Sc4S2TeSeCl4 (No. 8) by r2SCAN+D3(BJ) → formation energy from the elements -2.1 eV atom⁻¹